Ru6 adsorbed on CH3-terminated α-cristobalite SiO2(101) (4.9 Si-CH3/nm²), lowest form found, unreacted with the surface by rev-vdW-DF2 (remark: the same calculation in r2SCAN+rVV10 missed its lab check; rests on an intact structure that is metastable against reacting with the surface; the program warned about an electronic state) => binding energy per atom against isolated adatoms (positive if bound) 3.05 eV, energy to detach one atom as an isolated adatom 3.60 eV, energy to split into adsorbed clusters of 4 and 2 atoms 5.30 eV, energy to split into adsorbed clusters of 3 and 3 atoms 6.11 eV
cluster of 6 Bi atoms on the clean (100) surface of distorted cubic TaN, lowest form found, unreacted with the surface by r2SCAN+rVV10 (remark: this method missed its lab check; a larger cell may hold a lower, longer shape; the slab's magnetism may be an artefact; a soft, vacancy-free slab, unlike the real crystal) => binding energy per atom against isolated adatoms (positive if bound) 0.38 eV, energy to detach one atom as an isolated adatom 0.58 eV, binding energy per atom against free atoms (positive if bound) 3.07 eV, energy to split into adsorbed clusters of 4 and 2 atoms 0.13 eV, energy to split into adsorbed clusters of 3 and 3 atoms 0.10 eV
4-atom Sn cluster on bare β-Mo2N(001), lowest form found, unreacted with the surface by RPBE (remark: the same calculation in r2SCAN+rVV10 missed its lab check) => binding energy per atom against isolated adatoms (positive if bound) -0.08 eV, energy to detach one atom as an isolated adatom 0.01 eV, binding energy per atom against free atoms (positive if bound) 3.43 eV, energy to split into adsorbed clusters of 2 and 2 atoms 0.72 eV
Ru_6/NH-TiN(111) (full NH layer on the next N sites), lowest form found, unreacted with the surface by r2SCAN+rVV10 (remark: this method missed its lab check; rests on an intact structure that is metastable against reacting with the surface; an idealized termination) => binding energy per atom against isolated adatoms (positive if bound) 0.95 eV, energy to detach one atom as an isolated adatom 1.77 eV, energy per atom relative to the bulk metal 2.80 eV, binding energy per atom against free atoms (positive if bound) 3.87 eV, energy to split into adsorbed clusters of 4 and 2 atoms 3.45 eV, energy to split into adsorbed clusters of 3 and 3 atoms 4.17 eV